| Crystal | Symmetry | Case | Method | Remark | Result |
|---|---|---|---|---|---|
| La4BiTe7 | P-4m2 | neutral Bi-on-Te antisite (site 4 of 5), 24-atom cell | DFT-HSE06 | doubtful | density of states within about 0.4 eV of the Fermi energy 0.217 states/eV per atom |
| Rb2TeAt6(101) surface | I4/m | thickness t = 20.2 Å | DFT-r2SCAN | - | electron affinity 4.31 eV |
| Zr3TaSe8 | - | sheet | DFT-PBEsol | - | work function Φ 5.10 eV |
| Cs2TeCl4Br2(100) surface | I4/mmm | thickness t = 3.8 Å | DFT (LDA) | doubtful: it includes the strain energy of another functional's geometry | E_surf 0.16 J/m² |